First-principles data

formula  symmetry  method  Debye temperature Θ_D from the average sound velocity [K]
CuAg2SbTe4  Cmmm  MACE-MPA-0 (machine-learned potential)  172.5
KLiMgTe2  P3m1  LDA+U  217.2
orthorhombic TiSi3C4  Amm2, #38  GGA-PBEsol  860.6
monoclinic Ba4RhAsBrCl  P2/m, #10  PET-MAD-S 1.6 (machine-learned potential)  181.4
rhombohedral LuRhH6  R-3m, #166  GGA-PBEsol  428.0
Ga3AlBAs5  Imm2  PET-MAD-S 1.6 (machine-learned potential)  382.1
Sc3SeTe2  Immm  HSE  299.9
trigonal MnHfN2  P3m1, #156  GGA-PBEsol  461.3